1. TiB₄ (space group P6/mmm): DFT (r2SCAN) magnetic moment 0.00 μB per atom
2. HgCd2BeO4 (space group Pmn21): DFT (r2SCAN) bulk modulus 123 GPa
3. CsLaTe₄ (space group P4/nbm), (001) face: r2SCAN+rVV10 (remark: may be polar) surface energy 0.63 J/m²
4. La₂CuAlO₆ (space group R-3): DFT (r2SCAN) density 6.82 g/cm³, energy above competing phases 51 meV/atom, cohesive energy 6.13 eV/atom
5. Nb₂Ag₂Hg₇Pb₅S₄ (space group P3m1): DFT (r2SCAN) magnetic moment 0.00 μB per atom
6. Ta₂Co₃Rh₃ (space group Im-3m), (111) face: DFT (r2SCAN) work function 4.90 eV
7. LaBiGa₂O₆ (space group Cmc2₁): DFT (r2SCAN) electrons' distance to the next band at their edge 0.02 eV, holes' least distance to the next band, among the states near their edge 0.27 eV, hole mass in the lightest direction 1.03 mₑ, hole mass in the heaviest direction 3.06 mₑ, distance from the holes' edge to the other spin's 0.00 eV, holes' distance to the next band at their edge 0.47 eV
8. Nb₅Si₃P (space group P6₃/mcm): DFT (r2SCAN) density 6.86 g/cm³, energy above competing phases 100 meV/atom, cohesive energy 6.20 eV/atom, states at Fermi level 0.57 per eV per atom
9. PbSiO₄ (space group I4₁/amd): r2SCAN+rVV10 formation energy -1.91 eV per atom
10. Ba2NbN3 (space group C2/c): hybrid DFT (HSE06) formation energy -1.09 eV per atom
11. Sn2Se3S (space group Pmmn): hybrid DFT (HSE06) calculated band gap 1.14 eV
12. Ga3F8 (space group Immm): DFT (r2SCAN) calculated least direct gap 5.02 eV